{"compound": "Ba3PbBr8", "space_group": "Pm-3m, #221", "method": "r2SCAN+rVV10", "formation enthalpy [eV atom⁻¹]": -2.15}
{"compound": "NaBaAlF6", "space_group": "F-43m, #216", "method": "PBE", "formation enthalpy [eV atom⁻¹]": -3.50}
{"compound": "Cs2TlBiF6", "space_group": "Fm-3m, #225", "method": "DD-RSH-CAM with spin-orbit coupling", "computed E_gap [eV]": 4.40}
{"compound": "MgCoFe4O8", "space_group": "F-43m, #216", "method": "r2SCAN+U", "formation enthalpy [eV atom⁻¹]": -1.83}
{"compound": "ThTi2N4", "space_group": "P21/m", "method": "r²SCAN", "ρ_calc [g/cc]": 6.77, "formation energy with respect to competing phases [meV atom⁻¹]": 77, "cohesive energy [eV atom⁻¹]": 6.60}
{"compound": "Nb3V3O13", "space_group": "Cm, #8", "method": "r²SCAN", "ρ_calc [g/cc]": 4.39, "cohesive energy [eV atom⁻¹]": 6.41, "D(EF) [per eV per atom]": 0.17}
{"compound": "Tb3TiBi5", "space_group": "P63/mcm, #193", "method": "r2SCAN+rVV10", "ρ_calc [g/cc]": 10.76, "formation energy with respect to competing phases [meV atom⁻¹]": 52, "D(EF) [per eV per atom]": 0.33}
{"compound": "CaNiF6", "space_group": "P42/m, #84", "system": "spin-unpolarized", "method": "r²SCAN", "formation enthalpy [eV atom⁻¹]": -2.67}